Calculated properties

Compound  System  Functional  Remark  Reaction energy of the ligand's uptake [eV]
α-AlF3(01-12) plus one AlF3 unit  reaction Al* + F* + Htfac(g) → Al(tfac)* + HF(g) (tfac = trifluoroacetylacetonate) at the added Al atom (originally bonded to 5 F), 1.92 nm² surface cell  ωB97M-V//r²SCAN+rVV10  not checked against measurements; a state may be metastable  -0.63
(001) facet of SnF4  reaction Sn* + F* + Htfac(g) → Sn(tfac)* + HF(g) (tfac = trifluoroacetylacetonate) at a top Sn atom (originally bonded to 6 F), 1.65 nm² surface cell  RPBE//r²SCAN+rVV10  not checked against measurements  0.57
3/4-ML Cl-covered GaN(0001) (ML = one Cl per top Ga)  reaction GaBr* + Cl* + HBr(g) → GaBr2* + HCl(g) at a top Ga atom (originally bonded to 3 N and 2 Cl), 1.05 nm² surface cell  rev-vdW-DF2//r²SCAN+rVV10  not checked against measurements; the polar slab has an unscreened field  -0.03
GaF3(01-12) with one added GaF3 unit  reaction Ga* + F* + SiI4(g) → GaI* + SiFI3(g) at the added Ga atom (originally bonded to 6 F), 2.01 nm² cell  ωB97M-V//r²SCAN+rVV10  not checked against measurements  -1.12
F-covered monoclinic ZrO2(-111), 18.0 F atoms/nm²  reaction Zr(py)* + pyridine(g) → Zr(py)2* (py = pyridine) at a top Zr atom (originally bonded to 6 F; already out on the surface, 6.4 Å from its lattice site), with surface reconstruction, 1.33 nm² surface cell  ωB97M-V//r²SCAN+rVV10  not checked against measurements; crowded by its periodic images; includes a rearrangement of the surface; the surface has many rebuilt forms, and lower ones may exist; the surface is metastable, as it has a lower form  -1.84